Simulation summary

| crystal | symmetry | system | theory | remark | softest optical mode frequency at q = 0 (negative if unstable) [cm^-1] |
|---|---|---|---|---|---|
| TaV4Mo | Cmmm | - | PBEsol | - | 137.9 |
| gamma-ZrH | P42/mmc | -0.8% isotropic strain within the (001) plane | LDA | - | 142.8 |
| ordered Sc0.25Ga0.5Al0.25N | Pmm2 | - | PET-OMat-S (machine-learned potential) | - | 133.7 |
| YCuF6 | R-3m | - | BLYP | doubtful | -65.89 |
| BaBiAsO6 | P312 | - | SevenNet-0 (machine-learned potential) | - | 87.56 |
| TiSSe | - | sheet | r²SCAN | - | 60.77 |
| RhPt3 | Pm-3m | -1.2% isotropic strain within the (001) plane | r²SCAN | - | 125.1 |
| C12H11Cl3CoN6 | P-1 | at 2 GPa | rVV10 | - | 21.03 |
| RhSi4O10 | P4/ncc | - | rVV10 | - | -51.39 |
| Ca2LaNbO6 | C2/m | - | MACE-MPA-0 (machine-learned potential) | - | -55.12 |
| CsCrTe2 | R3m | - | LDA | - | 59.74 |
| AuS2Cl | C2221 | - | PET-OMat-S+D3(BJ) (machine-learned potential) | - | 52.72 |